According to r2SCAN meta-GGA, SrCu₂Sb₂ (space group No. 129) has a real part of the dielectric constant at a wavelength of 633 nm of 9.9 and an imaginary permittivity ε″ at 633 nm of 5.2.

At the r2SCAN meta-GGA level, HfZrCo₂ (space group No. 123) shows a real part of the dielectric constant at a wavelength of 633 nm of 9.0 and an imaginary permittivity ε″ at 633 nm of 15.